| Crystal | Space group | Case | Functional | Remark | Result |
|---|---|---|---|---|---|
| monoclinic HfO₂ | - | Nb_Hf-Hᵢ pair, q = 0, point group C1 | r²SCAN | - | d(H–Nb) at the defect 1.706 angstrom; net spin magnetic moment 0 Bohr magnetons |
| In₂LiPd | Fm-3m, #225 | relaxed using the r2SCAN functional | r²SCAN | - | product of bulk resistivity and electron mean free path, ρ₀λ, for constant mean free path 12.1 ×10⁻¹⁶ Ω m² |
| Al₂MgO₄ spinel | Fd-3m, #227 | Asᵢ | r²SCAN with HSE06 band edges | a lower state may be missing; an unsure finite-size correction; such peaks were too low in GaN | PL band maximum ħω_max for radiative capture of a CBM electron in charge state +3 1.11 eV |
| clean AlN(10-10) surface | - | surface Al atom (bonded to 3 N, and to O of the adsorbate; level with the adsorbate-free surface's top heavy atom; Al-N 1.84 to 1.89 Å, Al-adsorbate O 1.83 Å) beside reacted acetic acid (split into C2H3O2 (on Al) and H (on N)), areal coverage of 1.08 per square nanometer | HSE06 ΔSCF on r²SCAN+rVV10 geometries | its lab check passed, but had no case like this; its calibration, in a metal, may not carry over; other products may be lower | Al 2p3/2 core-electron binding energy (CEBE) from the adsorbate-free substrate's vacuum level on a scale anchored to one measured line 78.51 eV |
| isolated Y⁰–Ba⁰ atom pair | - | different orbitals for different spins, lowest state found | scalar-relativistic PBE0 | unlike r2SCAN's | number of spin-up minus spin-down electrons with the atoms 0.7 Å apart 1; number of spin-up minus spin-down electrons with the atoms 1.5 Å apart 3; number of spin-up minus spin-down electrons with the atoms 2.2 Å apart 1 |
| gaseous AlCl(PH3) | - | name: chloro(phosphine)aluminium | ωB97M-V//ωB97X-D3(BJ) | - | energy of the relaxed cation relative to the cation at the neutral geometry -0.78 eV |
| 4H-polytype SiC, (0001) surface with bilayer steps, remaining dangling bonds terminated by H | - | reaction CH3* + H* → CH4(g) (recombinative desorption) at two neighbouring atoms of a step's edge (C-CH3 and C-H), A = 2.62 nm² per surface cell | r²SCAN+rVV10 | - | zero-point vibrational contribution to the energy of reaction to the separated products -0.16 eV |
| molecular O₂ interstitial defect in amorphous InGaO (In/Ga = 1/2) | - | averaged over void-adjacent sites | HISS | a learned potential made the glass; not checked against measurements, and a related check on crystals missed | effective correlation energy U 0.31 eV |